First-principles data

rev-vdW-DF2 predicts that the reaction Co(iPr-amd)2* → Co(iPr-amd)* + iPr-amd* on Si-terminated CoSi2(111) precovered with 4.0 I per nm² (1.49 nm² cell, iPr-amd: N,N'-diisopropylacetamidinate) (remark: a lower path may have been missed) has a length of the breaking Co-N bond in the transition state of 2.44 Å, a rigid-slab imaginary frequency at the first-order saddle point, given as a positive number of 93 cm⁻¹, a transition-state net Bader charge of the adsorbate of -0.47 e and a ZPE(TS) − ZPE(reactant state) of -0.02 eV.